First-principles data

Q: What does HSE06 hybrid DFT give for a Ta-on-Al substitution in alpha-aluminum oxide (R$\bar{3}$c) (charge -1, spin 3/2, about C3 symmetry, nucleus: Al with 6 O at 1.87 to 1.99 Å, 2.69 Å from the atom with the most spin) (remark: the isotropic part lacks core polarization)?
A: The isotropic ²⁷Al hyperfine coupling a is -2.78 MHz and the axial ²⁷Al hyperfine coupling b (A∥ = a + 2b) is 1.12 MHz.

Task: estimate the DD-PBE0 on HSE06 geometries result for Ge on Al's site next to Ge on Al's site in wurtzite AlN (P63mc) (charge +1, spin 1/2, about Cs symmetry, nucleus: Al with 4 N at 1.88 to 1.90 Å, 3.16 Å from the atom with the most spin, mean of 2 alike) (remark: this charge is never the stable one; the isotropic part lacks core polarization).
Answer: isotropic ²⁷Al hyperfine coupling a 13.7 MHz and axial ²⁷Al hyperfine coupling b (A∥ = a + 2b) 0.83 MHz